DFT results

| Crystal | Space group | Theory | Remark | Result |
|---|---|---|---|---|
| CsCl-type NdZn(110) on an InSe(0001) [P-6m2] substrate | - | r²SCAN+rVV10 | - | smallest cross-interface atomic separation 2.44 angstrom; interfacial dipole energy -1.97 eV |
| rhombohedral AlF₃(10-14) on a trigonal SiO₂(01-11) substrate | - | r²SCAN+rVV10 | - | work of separation per unit area 1.14 J m-2; smallest cross-interface atomic separation 1.60 angstrom; interfacial dipole energy 1.61 eV |
| hexagonal BeO(10-10) on a cation-ordered rock-salt Li₃NbO₄(100) substrate | - | r²SCAN+rVV10 | - | work of separation per unit area 0.907 J m-2; smallest cross-interface atomic separation 1.71 angstrom; interfacial dipole energy 0.991 eV |
| cubic BaO(100) grown on tetragonal CdZnTe₂(001) [zincblende (100)] | - | r²SCAN+rVV10 with HSE06 band edges | - | Ev(BaO) - Ev(CdZnTe₂) -1.48 eV; Ec(BaO) - Ec(CdZnTe₂) 0.214 eV |
| cubic TiN(100) on an α-GaGeTe(0001) substrate | - | r²SCAN+rVV10 | - | smallest cross-interface atomic separation 3.23 angstrom; interfacial dipole energy -1.07 eV |
| Ta(110) coating on polar orthorhombic hafnia-structured HfO₂(110) | - | r²SCAN+rVV10 | this method failed a lab check: a work of adhesion's change between two substrates | interface separation energy 2.35 J m-2; W_adh (upper limit 2 × metal surface energy) 2.35 J m-2; wetting angle θ 100 deg |
| orthorhombic TaAlB | Cmcm | DFT (r2SCAN) | - | magnetization M 0.0 Bohr magnetons per atom |
| zircon-type HfSiO₄(100) grown on benitoite-type BaTiSi₃O₉(0001) | - | r²SCAN+rVV10 with HSE06 band edges | - | Ev(HfSiO₄) - Ev(BaTiSi₃O₉) -1.39 eV; Ec(HfSiO₄) - Ec(BaTiSi₃O₉) 0.833 eV |
| Y3SbO7 | Cmcm | DFT (r2SCAN) | - | density 5.72 g/cm³; ΔE vs. competing phases -53 meV per atom; E_coh per atom 6.41 eV per atom |
| MoTeS/BiOBr heterobilayer | - | r²SCAN+rVV10 with HSE06 band edges | this method failed a lab check: barrier for holes | Ev(BiOBr) - Ev(MoTeS) -1.68 eV |
| 1L HfS₂ contacted by Pt(100) | - | r²SCAN+rVV10 | the sheet didn't stay whole | unrelaxed separation energy per unit area 1.86 J m-2; vertical distance between the monolayer and the surface 2.12 angstrom; contact work function 5.82 eV; vacuum-level shift ΔE_vac upon sheet adsorption -0.565 eV |
| orthorhombic Mg₂ZnS₃ | Cmc2₁ | an estimate of the branch point (r²SCAN+rVV10) | - | charge neutrality level above the VBM 2.14 eV |
| Nb(110) coating on MgO(110) | - | r²SCAN+rVV10 with HSE06 band edges | - | n-type barrier height 2.46 eV |
| monoclinic BiO₂(100) grown on hexagonal ZnO(11-20) | - | r²SCAN+rVV10 with HSE06 band edges | - | Ev(BiO₂) - Ev(ZnO) -0.638 eV; Ec(BiO₂) - Ec(ZnO) -0.850 eV |
| cubic CdS(110) grown on orthorhombic SrHfO₃(001) | - | r²SCAN+rVV10 with HSE06 band edges | - | Ev(CdS) - Ev(SrHfO₃) 1.28 eV; Ec(CdS) - Ec(SrHfO₃) -2.35 eV |
| tetragonal Ta₂Ni(110) on a hexagonal Na₃P(0001) substrate, lattice match 2 | - | r²SCAN+rVV10 | this method failed a lab check: work of separation | work of separation per unit area 2.08 J m-2 |